GaN:Zn,Si (12.5 and 12.5 cat%, respectively), layered hexagonal structure with the layers fixed flat, no applied stress, one SQS realization with cell contents Ga₃₆Zn₆Si₆N₄₈ | PBEsol (remark: the same calculation in HSE06 missed its lab check) | computed energy gap (counting any defect levels): 0.97 eV
polar orthorhombic (Pca21) Hf0.5Zr0.5O2 with Ge on 3.12% of the cation sites and uncompensated vacancies on 3.12% of the O sites, stress-free, one quasi-random Zr16Hf15GeO62 cell, uniform polarization reversal with oxygen crossing the cation planes, through Pbcm | HSE06 on r2SCAN+rVV10 geometries | computed energy gap (at the transition state): 3.13 eV
gallium–scandium co-doped tetragonal ZrO₂ (P42/nmc), on 6.25% and 6.25% of cation sites respectively, with 3.12% of O sites vacant as compensation, no applied stress, one SQS realization with cell contents Zr₂₈Ga₂Sc₂O₆₂ | HSE06 on r2SCAN+rVV10 geometries (remark: not checked against measurements) | computed energy gap (counting any defect levels): 5.48 eV
tetragonal P42/nmc ZrO₂ co-doped with La on 3.12% of cation sites and Cl on 1.56% of anion sites, no applied stress, one SQS realization with cell contents Zr₃₁LaO₆₃Cl | HSE06 (remark: not checked against measurements; the tetragonal cell is distorted, and is tetragonal only on average) | computed energy gap (counting any defect levels): 5.72 eV
polar orthorhombic (Pca21) Hf0.5Zr0.5O2 with Y on 6.25% of the cation sites, Sc on 6.25% of the cation sites and compensating vacancies on 3.12% of the O sites, stress-free, one quasi-random Hf14Zr14Y2Sc2O62 cell, uniform polarization reversal with oxygen crossing the cation planes, through Pbcm | HSE06 on r2SCAN+rVV10 geometries (remark: the polar phase is strongly distorted) | computed energy gap (at the transition state): 5.13 eV
rutile TiO₂ with 1 Ti replaced by In and 1 interstitial hydrogen in a supercell of 8 formula units, energetically preferred among sampled configurations, mechanically free, P1 structure | DD-PBE0 on r2SCAN+rVV10 geometries (remark: not checked against measurements) | computed energy gap: 3.50 eV
perovskite CaTiO₃ with 1 N_O and 1 F_O substitutions in 8 formula units, energetically preferred among sampled configurations, mechanically free, P1 structure | PBEsol (remark: not checked against measurements) | computed energy gap: 2.25 eV
rutile-structured TiO₂ with Ti-site Si substitution (3 in 8 f.u.), single stress-free SQS cell, P1̄ | DD-PBE0 on r2SCAN+rVV10 geometries (remark: not checked against measurements; functionals give different space groups) | computed energy gap: 3.40 eV
wurtzite AlN alloyed with Mg and Ti at 12.5% and 12.5% of the cation sites, respectively, stress-free, one Al₃₆Mg₆Ti₆N₄₈ SQS, most favourable unconstrained ferroelectric reversal path identified in a cell of 48 f.u. | HSE06 on r2SCAN+rVV10 geometries | computed energy gap (at the transition state): 2.78 eV
ZrO₂:Ce (Pca2₁, Ce on 25% of cation sites), no applied stress, one SQS realization with cell contents Zr₂₄Ce₈O₆₄ | HSE06 (remark: not checked against measurements; the polar phase is strongly distorted) | computed energy gap (counting any defect levels): 3.90 eV
perovskite-phase SrTiO₃ with Ta occupying 1 of the Ti sites and N occupying 1 of the O sites in 4 formula units, energetically preferred among sampled configurations, mechanically free, P4 structure | LDA (remark: not checked against measurements) | computed energy gap: 1.68 eV
polar orthorhombic (space group No. 29) HfO₂ with Sc on 6.25% of cation sites, compensating V_O on 1.56% and uncompensated V_O on 1.56% of O sites, zero external stress, single Hf₃₀Sc₂O₆₂ SQS cell, concerted ferroelectric switching by O migration across the cation layers via Pbcm | HSE06 on r2SCAN+rVV10 geometries | computed energy gap (at the transition state): 2.00 eV